Computed values

## Zr4MnFe3 (space group P4/mmm)
PBEsol+DMFT results
largest lasting magnetic moment of any d shell in the paramagnetic regime: 0.510 μ_B
max. instantaneous d moment: 1.920 μ_B
m*/m_band: 1.455

## Rb2MnBr2Cl2 (space group I4/mmm), periodic 1/1 multilayer
PBEsol+DMFT results
remark: not the ground state
largest lasting magnetic moment of any d shell in the paramagnetic regime: 4.847 μ_B
max. instantaneous d moment: 4.862 μ_B

## Ta8MnFeP2 (space group P4/m), periodic 2/2 multilayer
PBEsol+DMFT results
largest lasting magnetic moment of any d shell in the paramagnetic regime: 0.522 μ_B
max. instantaneous d moment: 1.994 μ_B
m*/m_band: 1.164

## L10 VRh
PBEsol+DMFT results
largest lasting magnetic moment of any d shell in the paramagnetic regime: 0.352 μ_B
max. instantaneous d moment: 1.910 μ_B
m*/m_band: 1.347

## ScCo2Ga2 (space group I4/mmm)
PBEsol+DMFT results
largest lasting magnetic moment of any d shell in the paramagnetic regime: 0.138 μ_B
max. instantaneous d moment: 1.425 μ_B
m*/m_band: 1.300

## D022 NbAl3 (space group I4/mmm)
PBEsol+DMFT results
largest lasting magnetic moment of any d shell in the paramagnetic regime: 0.061 μ_B
max. instantaneous d moment: 1.699 μ_B
m*/m_band: 1.085

## RhPtAg (space group P2/m), 1 + 1 superlattice
PBEsol+DMFT results
largest lasting magnetic moment of any d shell in the paramagnetic regime: 0.271 μ_B
max. instantaneous d moment: 1.300 μ_B
m*/m_band: 1.200

## VWB4 (space group Pmmm), periodic 1/1 multilayer
PBEsol+DMFT results
largest lasting magnetic moment of any d shell in the paramagnetic regime: 0.272 μ_B
max. instantaneous d moment: 1.813 μ_B
m*/m_band: 1.186